| Compound | Space group | System | Theory | Result |
|---|---|---|---|---|
| Al2La3Sn2(010) slab | Immm, #71 | 9.1 Å film | r2SCAN meta-GGA | electronic DOS in a window of about ±0.2 eV centered on the Fermi energy 0.890 states/eV per atom |
| AgTiZr | - | (101) film, about 10 Å thick, with Li for the outermost Ag | BEEF-vdW | electronic DOS in a window of about ±0.2 eV centered on the Fermi energy 1.151 states/eV per atom; electron spin polarization in an energy window around E_F 2.04 %; largest on-site spin moment 0.549 μB |
| Ti3AsSe3 | P63/m | (11-20) surface, 9.8 Å film | r²SCAN+SOC | electronic DOS in a window of about ±0.2 eV centered on the Fermi energy 0.538 states/eV per atom |
| CGeSi2(010) slab | C2/m, #12 | 5.3 Å film | GGA-PBEsol | electronic DOS in a window of about ±0.2 eV centered on the Fermi energy 0.298 states/eV per atom |
| Ge2HfNi3(10-10) slab | P63/mmc, #194 | 10.5 Å film | GAM | electronic DOS in a window of about ±0.2 eV centered on the Fermi energy 0.596 states/eV per atom |
| Fe3Ga2(10-11) slab | R-3m, #166 | 8.3 Å film | r2SCAN meta-GGA | electronic DOS in a window of about ±0.2 eV centered on the Fermi energy 0.577 states/eV per atom; electron spin polarization in an energy window around E_F -25.90 %; largest on-site spin moment 2.902 μB |
| Ge4Ir2Ni | - | (001) film, about 11 Å thick (on the ordered crystal's own axes), with Ru for the outermost Ir | r2SCAN meta-GGA | electronic DOS in a window of about ±0.2 eV centered on the Fermi energy 0.582 states/eV per atom |
| CoCuPt(100) slab | I4mm, #107 | 6.7 Å film | GGA-PBEsol | electronic DOS in a window of about ±0.2 eV centered on the Fermi energy 1.080 states/eV per atom; electron spin polarization in an energy window around E_F -62.51 %; largest on-site spin moment 1.963 μB |
| AuIrSn4(101) slab | P4/mmm, #123 | 7.5 Å film | HISS | electronic DOS in a window of about ±0.2 eV centered on the Fermi energy 0.312 states/eV per atom |
| φ-AgIn2(100) slab | - | 13.6 Å film | HSE06 hybrid DFT | electronic DOS in a window of about ±0.2 eV centered on the Fermi energy 0.390 states/eV per atom |
| Pt2Si3(10-10) slab | P63/mmc, #194 | 13.5 Å film | SG4 | electronic DOS in a window of about ±0.2 eV centered on the Fermi energy 0.417 states/eV per atom |
| AuZr8(100) slab | I4/mmm, #139 | 9.6 Å film | GGA-PBEsol | electronic DOS in a window of about ±0.2 eV centered on the Fermi energy 1.298 states/eV per atom |